Crystal; Symmetry; System; Theory; Result
TiNb2Si2C5; P3m1, no. 156; -; LDA; DOS near EF (about ±0.2 eV) 0.410 states/eV per atom
Ir2PtNi; P4/mmm, no. 123; -; PBEsol; formation energy 0.1 eV atom⁻¹
YAg2Ga2; I4/mmm, no. 139; under 7.5 GPa pressure; PBEsol; atomic volume 18 Å3/atom
Cr7Te8; C2/m; -; PBEsol; formation energy 0.0 eV atom⁻¹